Compound & Symmetry & System & Method & Remark & Result \\
\hline
HfZrO4 & Pc & W on Hf's site next to interstitial O, polar orthorhombic phase, Hf and Zr in alternate (001) planes, charge 0, on the O site with 2 Hf at 2.04 to 2.13 Å and 1 Zr at 2.17 Å & r2SCAN & - & Bader charge of O (mean over 2 atoms 1.2 Å from the defect's centre) -1.14 e; Bader charge of O (one atom 2.3 Å from the defect's centre) -1.25 e; Bader charge of O (one atom 2.6 Å from the defect's centre) -1.26 e; Bader charge of Hf (one atom 2.7 Å from the defect's centre) 2.64 e; Bader charge of O (one atom 2.7 Å from the defect's centre) -1.24 e; Bader charge of Zr (one atom 2.7 Å from the defect's centre) 2.67 e \\
a-HfO$_{2}$ functionalized with OH at 6.7 groups/nm² & - & surface O atom (bonded to O and 2 Hf; 2.2 Å below the adsorbate-free surface's top heavy atom) beside reacted F2 (split into 2 × F (on Hf)), coverage 0.84 per nm² & r2SCAN on r2SCAN+rVV10 geometries & one small patch, and a learned potential made the glass; other products may be lower & Bader charge of O (ground state) -0.69 e \\
α-cristobalite SiO$_{2}$(101) surface with 4.9 single silanol groups per nm² & - & O atom (in C4H10AlO4; bonded to C and Al; accepting an H bond from O) of the adsorbed product of the step O-AlMe(OiPr)* + O3 → O-AlMe(OCMe2-OOOH)* (earlier: AlMe2(OiPr) monomer binds at O-H and loses Me as CH4), coverage 0.61 per nm² & r2SCAN on r2SCAN+rVV10 geometries & the product may have lower forms & Bader charge of O (ground state) -1.38 e; Bader charge of O (with the core hole, counting its charge) -0.79 e; adsorbate's gain of Bader electrons with the core hole (which overstates the charge transfer) 0.12 \\
bare amorphous InGaZnO$_{4}$ substrate & - & surface O atom (bonded to Ga, and to C of the adsorbate; 0.1 Å above the adsorbate-free surface's top heavy atom) beside intact adsorbed hexafluorobutadiene, coverage 0.86 per nm² & r2SCAN on r2SCAN+rVV10 geometries & one small patch, and a learned potential made the glass; a bond of the surface opens & Bader charge of O (ground state) -1.23 e; Bader charge of O (with the core hole, counting its charge) -0.69 e \\